Computed values

crystal & space group & case & functional & remark & result \\
\hline
amorphous Ga-Zn oxide (Ga:Zn = 2:1) & - & O atom (bonded to 2 Ga and 1 Zn; 3.15 Å from the defect) at an O vacancy holding one H (charge +1; as H on metal; the missing O was bonded to 2 Ga and 1 Zn; nearest metals Ga at 1.7 Å, Zn at 1.8 Å, Ga at 3.0 Å, Zn at 3.3 Å and Ga at 3.5 Å) & LAK on r²SCAN geometries & such values missed their lab check; a learned potential made the glass & quadrupole coupling C_Q of ¹⁷O 4.44 MHz \\
H$_{3}$PO$_{4}$-assisted hydrolysis of the Si–O bond in Si(CH$_{3}$)$_{3}$-OH (a low-k organosilicate cluster model) in aqueous solution & - & associative pathway, 3 additional explicit waters, etchant concentration 1 mol/L & ωB97M-V/C-PCM//B3LYP-D4 & this method missed its lab check & Gibbs energy barrier at 25 °C (largest rise from the reactants or any minimum reached first) 85.0 kJ/mol; log10 of the Eyring rate per bond in s⁻¹ (25 °C, 1 mol/L of etchant) -2.1 \\
Si-H bond oxidation by H$_{2}$SO$_{5}$ in water, with the Si(OSiH$_{3}$)(SiH$_{3}$)$_{2}$-H cluster representing silicon's native oxide & - & one-step oxidation mechanism, with 3 additional explicit waters, etchant as a preformed complex at 1 M & PBE0-D3(BJ)/SMD//B3LYP-D4 & this method missed its lab check; the change with temperature is unreliable; another saddle is lower in this method & log10 of the Eyring rate per bond in s⁻¹ (80 °C, 1 mol/L of preassociated etchant) -6.4; log10 of the Eyring rate per bond in s⁻¹ (130 °C, 1 mol/L of preassociated etchant) -5.1 \\
orthorhombic HfO$_{2}$ & Pca2$_{1}$ & complex formed by a Sr atom occupying a Hf lattice site and a N atom occupying an O lattice site, charge 0, spin 1/2, on the O site with 3 Hf at a mean 2.10 Å, about C1 symmetry, nucleus: Hf with 7 O at 2.02 to 2.34 Å, 2.97 Å from the atom with the most spin & DD-PBE0 on HSE06 geometries & the electron may be partly the host's own & net spin on the atom (in its Voronoi cell) 0.008 electrons \\
amorphous GaZnO_x (Ga/Zn = 1/1) & - & Ga atom (bonded to 4 O; 3.86 Å from the defect) at interstitial H (charge -1; as H on metal; nearest metals Zn at 1.6 Å, Zn at 1.6 Å, Ga at 2.7 Å, Ga at 3.0 Å and Ga at 3.4 Å) & r²SCAN & not checked against measurements; a learned potential made the glass; usually not the lowest form at this charge; includes a lasting rearrangement of the glass; without the cell's charged background, about 0.2 eV higher per unit of positive charge; with the core hole its sign may differ & initial-state Ga 1s binding-energy shift (relative to its element's mean in the defect-free film) -0.23 eV; initial-state Ga 1s binding-energy shift (relative to the same atom without the defect) 0.04 eV \\
hexagonal La$_{2}$O$_{3}$ & P$\bar{3}$m1 & Co atom occupying a La lattice site, charge -2, spin 1, about C1 symmetry, nucleus: O with 1 Co at 2.29 Å and 5 La at 2.54 to 2.84 Å, 2.29 Å from the atom with the most spin & DD-PBE0 on HSE06 geometries & - & isotropic ¹⁷O hyperfine coupling a -12.4 MHz; axial ¹⁷O hyperfine coupling b (A∥ = a + 2b) -3.25 MHz; quadrupole coupling eQVzz/h of ¹⁷O -0.78 MHz; net spin on the atom (in its Voronoi cell) 0.028 electrons \\
AlH3 adsorbed on Al-terminated NiAl(100) & - & - & r²SCAN+rVV10//rev-vdW-DF2 & the same calculation in rev-vdW-DF2 missed its lab check & adsorption energy (negative if bound) -3.23 eV; formation energy (against Al(s) and H2(g)) -1.69 eV \\
amorphous In-Ga oxide (In:Ga = 1:5) & - & O atom (bonded to 1 In and 2 Ga; 3.19 Å from the defect) at an O vacancy holding one H (charge -1; as H on metal; the missing O was bonded to 3 Ga; nearest metals Ga at 1.6 Å, Ga at 1.8 Å, Ga at 2.5 Å, Ga at 3.4 Å and Ga at 3.6 Å) & HSE06 on r²SCAN geometries & such values missed their lab check; a learned potential made the glass; metals trap two of the electrons, and in HSE06 such forms are almost never as stable as charge +1 & quadrupole coupling C_Q of ¹⁷O 7.78 MHz \\
amorphous GaZnO_x (Ga/Zn = 5/1) & - & O atom (bonded to 3 Ga; 2.39 Å from the defect) at an O vacancy holding two H (charge 0; as two H on metals; the missing O was bonded to 2 Ga and 1 Zn; nearest metals Ga at 1.7 Å, Ga at 1.9 Å, Zn at 2.0 Å, Ga at 3.0 Å and Ga at 3.2 Å) & r²SCAN & such values missed their lab check; a learned potential made the glass & quadrupole coupling C_Q of ¹⁷O 6.23 MHz; field-gradient asymmetry η 0.12 \\
reaction Cu(Me-amd)* → Cu* + Me-amd* on Al-terminated θ-CuAl2(001) precovered with 16.4 H per nm² & - & 1.46 nm² cell, Me-amd: N,N'-dimethylacetamidinate & r²SCAN+rVV10//rev-vdW-DF2 & the same calculation in rev-vdW-DF2 missed its lab check on clean surfaces' barriers; the saddle has no imaginary mode on a rigid slab; the surface itself rearranges; the layer rearranges into a higher form than its reference, and a lower one may exist; the search may have missed a lower arrangement of the layer; may include a further rebuilding of the surface; the clean surface was searched harder than the layer & energy of the transition state less that on the clean surface, both relative to the gas -0.36 eV \\
Ca-Hf co-doped wurtzite GaN with 16.7% Ca and 16.7% Hf on the cation sites & - & (0001) layer under equibiaxial strain of 0%, one Ga$_{32}$Ca$_{8}$Hf$_{8}$N$_{48}$ special quasi-random cell, domain-wall-free polarity inversion through the h-BN-like layered structure & GGA-PBEsol & not checked against measurements & switching barrier 317.4 meV per formula unit; energy of the reversed state relative to the start, with the dopants left in place -1.8 meV per formula unit; spontaneous polarization (half the charge switched along c) 114.4 μC/cm² \\
Si-N bond breaking by F⁻(aq) in SiCN modeled as a SiF$_{3}$-N(CH$_{3}$)SiH$_{3}$ cluster & - & associative pathway, 3 additional explicit waters, etchant concentration 1 mol/L & LC-ωPBE-D3(BJ)/SMD//B3LYP-D4 & this method missed its lab check & Gibbs energy of the fourth transition state relative to the separated reactants (Si-N breaks, 25 °C) -27.1 kJ/mol; Gibbs energy of the product complex relative to the separated reactants (25 °C) -47.7 kJ/mol \\